intermetallic In4PbBi3 in I4/mcm by r²SCAN+rVV10 => plasma frequency 4.10 eV, root mean square (RMS) electron velocity on the Fermi surface 6.61 ×10⁵ m/s, resistivity–mean free path product (ρλ) 21.4 ×10⁻¹⁶ Ω m², minimum plasma frequency 2.54 eV, highest plasma frequency ωp in any direction 4.69 eV, product of bulk resistivity and mean free path (ρ0λ) along the optimal axis 16.7 ×10⁻¹⁶ Ω m²
rhodium indium phosphide Rh2InP in Pmmn by DFT-r2SCAN => plasma frequency 5.18 eV, root mean square (RMS) electron velocity on the Fermi surface 7.67 ×10⁵ m/s, resistivity–mean free path product (ρλ) 14.4 ×10⁻¹⁶ Ω m², minimum plasma frequency 4.14 eV, highest plasma frequency ωp in any direction 6.19 eV, product of bulk resistivity and mean free path (ρ0λ) along the optimal axis 10.4 ×10⁻¹⁶ Ω m²
Zr2MnNi2 in Immm by DFT-r2SCAN => plasma frequency 2.72 eV, root mean square (RMS) electron velocity on the Fermi surface 2.29 ×10⁵ m/s, resistivity–mean free path product (ρλ) 16.5 ×10⁻¹⁶ Ω m², minimum plasma frequency 2.35 eV, highest plasma frequency ωp in any direction 3.06 eV, product of bulk resistivity and mean free path (ρ0λ) along the optimal axis 13.2 ×10⁻¹⁶ Ω m²
Ti3Fe8Ge in R3m by DFT-r2SCAN => plasma frequency 2.73 eV, root mean square (RMS) electron velocity on the Fermi surface 2.59 ×10⁵ m/s, resistivity–mean free path product (ρλ) 18.5 ×10⁻¹⁶ Ω m², minimum plasma frequency 2.61 eV, highest plasma frequency ωp in any direction 2.95 eV, product of bulk resistivity and mean free path (ρ0λ) along the optimal axis 17.4 ×10⁻¹⁶ Ω m²
hafnium gallium antimonide Hf5GaSb3 in P6_3/mcm by DFT-r2SCAN => plasma frequency 2.27 eV, root mean square (RMS) electron velocity on the Fermi surface 3.55 ×10⁵ m/s, resistivity–mean free path product (ρλ) 37.4 ×10⁻¹⁶ Ω m², minimum plasma frequency 2.14 eV, highest plasma frequency ωp in any direction 2.50 eV, product of bulk resistivity and mean free path (ρ0λ) along the optimal axis 32.9 ×10⁻¹⁶ Ω m²
intermetallic TaPd12In3 in P4/mmm by DFT-r2SCAN => plasma frequency 3.30 eV, root mean square (RMS) electron velocity on the Fermi surface 4.50 ×10⁵ m/s, resistivity–mean free path product (ρλ) 22.8 ×10⁻¹⁶ Ω m², minimum plasma frequency 1.90 eV, highest plasma frequency ωp in any direction 3.81 eV, product of bulk resistivity and mean free path (ρ0λ) along the optimal axis 17.8 ×10⁻¹⁶ Ω m²
intermetallic CaMg5Pt2 in Immm by DFT-r2SCAN => plasma frequency 5.31 eV, root mean square (RMS) electron velocity on the Fermi surface 6.98 ×10⁵ m/s, resistivity–mean free path product (ρλ) 13.4 ×10⁻¹⁶ Ω m², minimum plasma frequency 5.09 eV, highest plasma frequency ωp in any direction 5.42 eV, product of bulk resistivity and mean free path (ρ0λ) along the optimal axis 12.7 ×10⁻¹⁶ Ω m²
ordered Ta0.5Nb0.5Mn in P4/mmm by DFT-r2SCAN => plasma frequency 4.93 eV, root mean square (RMS) electron velocity on the Fermi surface 7.24 ×10⁵ m/s, resistivity–mean free path product (ρλ) 14.8 ×10⁻¹⁶ Ω m², minimum plasma frequency 4.92 eV, highest plasma frequency ωp in any direction 4.94 eV, product of bulk resistivity and mean free path (ρ0λ) along the optimal axis 14.7 ×10⁻¹⁶ Ω m²
Sc3AuGa5 in P-62m by DFT-r2SCAN => plasma frequency 2.85 eV, root mean square (RMS) electron velocity on the Fermi surface 4.16 ×10⁵ m/s, resistivity–mean free path product (ρλ) 25.8 ×10⁻¹⁶ Ω m², minimum plasma frequency 2.79 eV, highest plasma frequency ωp in any direction 2.95 eV, product of bulk resistivity and mean free path (ρ0λ) along the optimal axis 22.9 ×10⁻¹⁶ Ω m²
Y2Pt4Ga3Ge in P-4m2 by DFT-r2SCAN => plasma frequency 3.93 eV, root mean square (RMS) electron velocity on the Fermi surface 6.27 ×10⁵ m/s, resistivity–mean free path product (ρλ) 20.2 ×10⁻¹⁶ Ω m², minimum plasma frequency 2.02 eV, highest plasma frequency ωp in any direction 4.60 eV, product of bulk resistivity and mean free path (ρ0λ) along the optimal axis 14.7 ×10⁻¹⁶ Ω m²
manganese nickel arsenide MnNi7As2 in I4/mmm by DFT-r2SCAN => plasma frequency 2.90 eV, root mean square (RMS) electron velocity on the Fermi surface 2.48 ×10⁵ m/s, resistivity–mean free path product (ρλ) 17.3 ×10⁻¹⁶ Ω m², minimum plasma frequency 2.75 eV, highest plasma frequency ωp in any direction 2.97 eV, product of bulk resistivity and mean free path (ρ0λ) along the optimal axis 15.2 ×10⁻¹⁶ Ω m²
manganese rhodium silicide Mn2Rh3Si in Cmmm by DFT-r2SCAN => plasma frequency 3.67 eV, root mean square (RMS) electron velocity on the Fermi surface 5.59 ×10⁵ m/s, resistivity–mean free path product (ρλ) 22.1 ×10⁻¹⁶ Ω m², minimum plasma frequency 2.96 eV, highest plasma frequency ωp in any direction 4.05 eV, product of bulk resistivity and mean free path (ρ0λ) along the optimal axis 18.3 ×10⁻¹⁶ Ω m²
intermetallic Pd5Pt4 in I4/mmm by DFT-r2SCAN => plasma frequency 7.81 eV, root mean square (RMS) electron velocity on the Fermi surface 5.01 ×10⁵ m/s, resistivity–mean free path product (ρλ) 4.71 ×10⁻¹⁶ Ω m², minimum plasma frequency 7.59 eV, highest plasma frequency ωp in any direction 8.22 eV, product of bulk resistivity and mean free path (ρ0λ) along the optimal axis 4.08 ×10⁻¹⁶ Ω m²
intermetallic Y5CoZn4 in P4/mmm by DFT-r2SCAN => plasma frequency 3.23 eV, root mean square (RMS) electron velocity on the Fermi surface 3.47 ×10⁵ m/s, resistivity–mean free path product (ρλ) 17.4 ×10⁻¹⁶ Ω m², minimum plasma frequency 2.06 eV, highest plasma frequency ωp in any direction 3.68 eV, product of bulk resistivity and mean free path (ρ0λ) along the optimal axis 13.9 ×10⁻¹⁶ Ω m²
La8IrSn2 in C2/m by DFT-r2SCAN => plasma frequency 2.06 eV, root mean square (RMS) electron velocity on the Fermi surface 2.27 ×10⁵ m/s, resistivity–mean free path product (ρλ) 28.7 ×10⁻¹⁶ Ω m², minimum plasma frequency 1.92 eV, highest plasma frequency ωp in any direction 2.27 eV, product of bulk resistivity and mean free path (ρ0λ) along the optimal axis 25.2 ×10⁻¹⁶ Ω m²
lanthanum iridium selenide La5IrSe4 in I4/mmm by r²SCAN+rVV10 => plasma frequency 3.05 eV, root mean square (RMS) electron velocity on the Fermi surface 4.00 ×10⁵ m/s, resistivity–mean free path product (ρλ) 25.1 ×10⁻¹⁶ Ω m², minimum plasma frequency 1.87 eV, highest plasma frequency ωp in any direction 3.49 eV, product of bulk resistivity and mean free path (ρ0λ) along the optimal axis 20.4 ×10⁻¹⁶ Ω m²
nickel iron palladium oxide Ni2FePdO6 in R3 by r²SCAN+U => plasma frequency 0.80 eV, root mean square (RMS) electron velocity on the Fermi surface 1.24 ×10⁵ m/s, resistivity–mean free path product (ρλ) 102 ×10⁻¹⁶ Ω m², minimum plasma frequency 0.73 eV, highest plasma frequency ωp in any direction 0.92 eV, product of bulk resistivity and mean free path (ρ0λ) along the optimal axis 80.7 ×10⁻¹⁶ Ω m²
MnPd4PtP in P4/mmm by DFT-r2SCAN => plasma frequency 4.54 eV, root mean square (RMS) electron velocity on the Fermi surface 6.71 ×10⁵ m/s, resistivity–mean free path product (ρλ) 16.9 ×10⁻¹⁶ Ω m², minimum plasma frequency 4.37 eV, highest plasma frequency ωp in any direction 4.86 eV, product of bulk resistivity and mean free path (ρ0λ) along the optimal axis 14.3 ×10⁻¹⁶ Ω m²
titanium gallium nitride Ti6Ga2N in P4/mmm by DFT-r2SCAN => plasma frequency 2.22 eV, root mean square (RMS) electron velocity on the Fermi surface 1.88 ×10⁵ m/s, resistivity–mean free path product (ρλ) 20.0 ×10⁻¹⁶ Ω m², minimum plasma frequency 1.99 eV, highest plasma frequency ωp in any direction 2.32 eV, product of bulk resistivity and mean free path (ρ0λ) along the optimal axis 18.1 ×10⁻¹⁶ Ω m²
intermetallic Ca3Au3Sn in C2/m by DFT-r2SCAN => plasma frequency 3.24 eV, root mean square (RMS) electron velocity on the Fermi surface 4.78 ×10⁵ m/s, resistivity–mean free path product (ρλ) 24.5 ×10⁻¹⁶ Ω m², minimum plasma frequency 2.02 eV, highest plasma frequency ωp in any direction 3.83 eV, product of bulk resistivity and mean free path (ρ0λ) along the optimal axis 16.5 ×10⁻¹⁶ Ω m²
C3 S3 Ti4 Zr2 in C2/c by DFT-r2SCAN => plasma frequency 2.50 eV, root mean square (RMS) electron velocity on the Fermi surface 3.74 ×10⁵ m/s, resistivity–mean free path product (ρλ) 32.1 ×10⁻¹⁶ Ω m², minimum plasma frequency 1.83 eV, highest plasma frequency ωp in any direction 2.79 eV, product of bulk resistivity and mean free path (ρ0λ) along the optimal axis 26.3 ×10⁻¹⁶ Ω m²
Ba3Ta4O12 in Im-3m by DFT-r2SCAN => plasma frequency 3.67 eV, root mean square (RMS) electron velocity on the Fermi surface 6.18 ×10⁵ m/s, resistivity–mean free path product (ρλ) 22.8 ×10⁻¹⁶ Ω m²
WRuB in Pnma by DFT-r2SCAN => plasma frequency 4.06 eV, root mean square (RMS) electron velocity on the Fermi surface 4.11 ×10⁵ m/s, resistivity–mean free path product (ρλ) 13.2 ×10⁻¹⁶ Ω m², minimum plasma frequency 2.47 eV, highest plasma frequency ωp in any direction 5.92 eV, product of bulk resistivity and mean free path (ρ0λ) along the optimal axis 6.93 ×10⁻¹⁶ Ω m²
Mg3Au2In in Pmc21 by DFT-r2SCAN => plasma frequency 5.90 eV, root mean square (RMS) electron velocity on the Fermi surface 9.81 ×10⁵ m/s, resistivity–mean free path product (ρλ) 14.5 ×10⁻¹⁶ Ω m², minimum plasma frequency 5.35 eV, highest plasma frequency ωp in any direction 6.60 eV, product of bulk resistivity and mean free path (ρ0λ) along the optimal axis 12.0 ×10⁻¹⁶ Ω m²